Relaxed structures from a DFT study of the reaction H2O* + O* → 2 OH* on Ru(10-15) precovered with 8.9 O per nm²

They can include metastable forms and reference structures, such as a clean host or a free molecule. Learned potentials proposed many of the starting structures, and made any amorphous part.

A slab (O12Ru80), relaxed in rev-vdW-DF2 with the first 40 atoms held:
92
Lattice="12.5651 0 0 -1.1695 10.7792 0 0 0 22.5" pbc="T T F"
Ru 6.883 0.747 6
Ru 6.591 3.442 6
Ru 6.299 6.136 6
Ru 6.006 8.831 6
Ru 0.308 0.034 6.134
Ru 0.016 2.728 6.134
Ru -0.276 5.423 6.134
Ru -0.569 8.118 6.134
Ru 4.544 1.856 6.804
Ru 4.252 4.551 6.804
Ru 3.96 7.246 6.804
Ru 3.667 9.941 6.804
Ru 10.535 1.143 6.937
Ru 10.242 3.838 6.937
Ru 9.95 6.533 6.937
Ru 9.657 9.227 6.937
Ru 2.498 0.271 7.607
Ru 2.205 2.966 7.607
Ru 1.913 5.661 7.607
Ru 1.621 8.355 7.607
Ru 8.196 2.252 7.741
Ru 7.903 4.947 7.741
Ru 7.611 7.642 7.741
Ru 7.318 10.337 7.741
Ru 0.159 1.381 8.411
Ru -0.134 4.075 8.411
Ru -0.426 6.77 8.411
Ru -0.718 9.465 8.411
Ru 6.149 0.667 8.544
Ru 5.857 3.362 8.544
Ru 5.564 6.057 8.544
Ru 5.272 8.752 8.544
Ru 10.385 2.49 9.214
Ru 10.092 5.185 9.214
Ru 9.8 7.88 9.214
Ru 9.508 10.574 9.214
Ru 3.81 1.777 9.348
Ru 3.518 4.471 9.348
Ru 3.225 7.166 9.348
Ru 2.933 9.861 9.348
Ru 8.374 0.907 10.016
Ru 8.049 3.604 9.981
Ru 7.753 6.293 9.991
Ru 7.466 8.985 9.981
Ru 1.761 0.188 10.108
Ru 1.179 5.577 10.115
Ru 1.493 2.888 10.175
Ru 0.901 8.283 10.18
Ru 5.977 2 10.8
Ru 5.671 4.699 10.833
Ru 5.375 7.404 10.833
Ru 5.096 10.107 10.798
Ru 11.948 1.296 10.927
Ru 11.686 4.001 10.915
Ru 11.388 6.689 10.921
Ru 11.103 9.378 10.915
Ru 3.986 0.436 11.635
Ru 3.661 3.117 11.591
Ru 3.416 5.823 11.631
Ru 3.073 8.517 11.592
Ru 9.677 2.37 11.763
Ru 9.393 5.11 11.819
Ru 9.106 7.804 11.817
Ru 8.784 10.537 11.768
Ru 1.606 1.57 12.448
Ru 1.327 4.188 12.433
Ru 1.033 6.969 12.444
Ru 0.759 9.595 12.448
Ru 7.53 0.817 12.474
Ru 7.245 3.477 12.492
Ru 6.948 6.209 12.501
Ru 6.652 8.934 12.489
Ru 11.883 2.63 13.159
O 9.074 3.624 13.213
Ru 11.612 5.36 13.179
Ru 11.326 8.043 13.158
O 8.469 9.182 13.216
Ru 10.995 10.759 13.183
O 2.942 0.325 13.312
Ru 5.377 1.907 13.317
O 2.325 5.699 13.271
O 8.743 6.402 13.251
Ru 4.487 10.068 13.314
Ru 5.103 4.656 13.393
Ru 4.813 7.324 13.395
O 0.215 4.091 14.142
O -0.369 9.513 14.145
O 0.517 1.429 14.173
O -0.048 6.826 14.165
O 5.084 3.128 14.653
O 4.901 5.983 14.743
O 4.462 8.814 14.651
